amorphous SiO2 surface carrying 4.1 × 10¹⁴ OH/cm², band of the O-H stretch of hydrogen-bonded OH bonded to Si (one mode per cell) at the reacting site after the step O-H* + SiMe3Cl → O-SiMe2Cl* + CH4, 1.5 nm² cell / rev-vdW-DF2 (remark: such values missed their lab check in r2SCAN+rVV10; one small patch, and a learned potential made the glass; the product may have lower forms) / harmonic wavenumber 3418 cm-1